First-principles data

Au monomer on Ag(100)
functional: r2SCAN+rVV10
distance to the nearest Ag atom (at the easiest hop's saddle): 2.63 Å
height above the clean surface's outermost atom (at the easiest hop's saddle): 2.11 Å
Bader charge (at the easiest hop's saddle): -0.35 e
magnitude of its Hirshfeld spin moment (at the easiest hop's saddle): 0.00 μB